DFT results

formula, case, method, remark, slope of the formation energy with tensile biaxial strain in the (001) plane (charge 0) [meV/%], slope of the formation energy with tensile strain under uniaxial stress along [100] (charge 0) [meV/%]
ferroelectric orthorhombic hafnium oxide, "carbon-nitrogen pair (CO–NO), lowest-energy configuration for each charge state", DD-r2SCAN, the supercell may bias an open shell's anisotropy; not checked against measurements, -339, -135